First-principles data

LDA gives Sc2InAlN4 (space group Cmmm) a mean atomic volume of 10.6 A^3/atom.
PBEsol gives SrRhGe3 (space group I4mm) (under 5 GPa pressure) a lowest zone-center optical phonon frequency (negative if imaginary) of 108.0 cm-1.
HISS gives Fr4Na4Te3Se (space group I4mm) (uniaxial strain ∥ [110]: +1%) (remark: without LO-TO splitting) a maximum zone-center phonon frequency (no LO-TO splitting) of 185 cm-1.
LDA predicts that ordered Mg0.25Zn0.75Se (space group P-43m) has a CBM effective mass of 0.11 m_0.
r2SCAN+D3(BJ) predicts that Sr4PBiO (space group I4mm) has a CBM effective mass of 0.27 m_0.
r2SCAN predicts that In3GaAs2Bi2 (space group Pmm2) has an E_f of -0.18 eV atom⁻¹.
r2SCAN+rVV10 predicts that FePtNi10 (space group C2/m) has a near-Fermi-level density of states (DOS, window half-width ≈ 0.4 eV) of 0.950 states/eV per atom, an electron spin polarization in an energy window around E_F of -69.59 % and a largest atomic spin magnetic moment of 3.248 Bohr magnetons.
HSE06 predicts that ZnO (space group P3m1) has a computed band gap of 2.32 eV. In the lab, ZnO (wurtzite, P63mc) shows a band gap of 3.37 eV (bulk).
r2SCAN predicts that Mg3BN3 (space group P4/mmm) (biaxially strained by +2% in the (001) plane) has an a-axis lattice constant of 3.139 Å, a lattice constant c of 7.790 Å, a density ρ of 2.721 g/cc, a ⟨d_NN⟩ of 1.750 Å, a shortest Mg–neighbor distance in the first coordination shell of 2.002 Å and a longest Mg–X distance (X = first-shell neighbor) of 2.287 Å. Experiment gives Mg3BN3 (hexagonal, Mg3BN3(I), low-pressure phase, P63/mmc) a density of 2.4 g/cm³ (calculated from lattice parameters).
LDA gives Ti2Se (space group P63/mmc) (on the lattice of Ti2Te) a near-Fermi-level density of states (DOS, window half-width ≈ 0.2 eV) of 0.782 states/eV per atom.
MACE-MPA-0 (machine-learned potential) gives Mo3HfCN3 (space group P4mm) an E_f of -0.57 eV atom⁻¹.
AFQMC predicts that GaSi3C3N (space group Pm) has an atomization energy per atom of 6.033 eV atom⁻¹.
mBEEF gives CsPbTlCl6 (space group P312) (biaxially strained by -1% in the (11-20) plane) a mean atomic volume of 37.5 A^3/atom.
r2SCAN gives TaMo2S5Se (space group P3m1) (remark: doubtful: it includes the strain energy of another functional's geometry) an E_f of -1.01 eV atom⁻¹.
HSE06 predicts that HgGeF6 (space group R-3) has a computed lowest direct bandgap of 4.898 eV.
PBEsol gives Sc2RuNi (space group Fm-3m) (remark: without LO-TO splitting) a maximum zone-center phonon frequency (no LO-TO splitting) of 273 cm-1.
PBEsol+DMFT gives Mg3TiAg4 (space group P4/mmm) (in the unit cell of Mg3ScAg4) a largest long-lived d-shell local moment in the paramagnetic state of 0.781 Bohr magnetons, a largest instantaneous d-shell magnetic moment of 1.901 Bohr magnetons and a quasiparticle mass enhancement factor m*/m_b of 1.434.
r2SCAN predicts that Zn2SiO4-III (space group Pnma) (+0.5% biaxial strain in the (010) plane) has a static dielectric constant ε_0 of 6.4. When unstrained Zn2SiO4 (willemite, R-3) is measured, the static permittivity is 6.5 (ceramic, microwave frequency, up to 97% dense, sintered at 1340 C).
PBEsol predicts that Y3Au3Ag3Al2Ga (space group Imm2) (remark: without LO-TO splitting) has a maximum zone-center phonon frequency (no LO-TO splitting) of 223 cm-1.
RPA@PBEsol gives NiV (space group Pm-3m) (remark: doubtful: it includes the strain energy of another functional's geometry) an E_f of -0.02 eV atom⁻¹.
r2SCAN gives PbGe2S6 (space group Fdd2) a bulk modulus of 13 GPa.
PBEsol gives TiCoNiGa (space group I-4m2) (under 4 GPa pressure) a lowest zone-center optical phonon frequency (negative if imaginary) of 169.3 cm-1.
r2SCAN+rVV10 gives ZrTi3S7Se (space group P3m1) a lowest zone-center optical phonon frequency (negative if imaginary) of 22.18 cm-1.
r2SCAN predicts that Y2CuAgSe4 (space group Cm) has a direction-averaged optical dielectric constant of 7.563 and a n_∞ (orientational average) of 2.750.
r2SCAN predicts that Cd4Zn3S5Te2 (space group R3m) (at 3 GPa) has a lowest zone-center optical phonon frequency (negative if imaginary) of 11.55 cm-1.
PBEsol gives ordered Ge0.3Si0.7 (space group R3m) a bulk modulus of 86 GPa.
PBEsol gives ordered Hf0.5Ti0.5N (space group Pmma) a lowest zone-center optical phonon frequency (negative if imaginary) of 157.5 cm-1, an electron-phonon coupling constant λ of 0.414 and an electron MFP at 300 K of 6.862 nm.
r2SCAN gives MgHf2Sn (space group P4/mmm) a basal-plane ρ_e-ph at 300 K of 17.78 μΩ-cm, a phonon-limited resistivity along the c axis at 300 K of 42.44 μΩ-cm, an electron-phonon coupling constant λ of 0.480 and an electron MFP at 300 K of 5.714 nm.
HSE06 predicts that SrPdSi3 (space group I4mm) has a near-Fermi-level density of states (DOS, window half-width ≈ 0.2 eV) of 0.281 states/eV per atom, a Hill-averaged shear modulus G_H of 47.85 GPa, a Young's modulus (Voigt–Reuss–Hill average) of 122.7 GPa, a c11 of 142.1 GPa, a c12 of 69.69 GPa and a c13 of 67.88 GPa.
WC gives Sc3Ti3Ru2Al4 (space group I4/mmm) a near-Fermi-level density of states (DOS, window half-width ≈ 0.4 eV) of 0.818 states/eV per atom.
HSE06+D3(BJ) gives W4S5Se3 (space group P3m1) (at 1 GPa) (remark: without LO-TO splitting) a maximum zone-center phonon frequency (no LO-TO splitting) of 465 cm-1.
r2SCAN gives Cs2PbCl2At2 (space group I4/mmm) an a-axis lattice constant of 5.732 Å, a lattice constant c of 19.48 Å, a density ρ of 5.003 g/cc, a ⟨d_NN⟩ of 3.247 Å, a shortest At–neighbor distance in the first coordination shell of 3.291 Å and a longest At–X distance (X = first-shell neighbor) of 3.291 Å.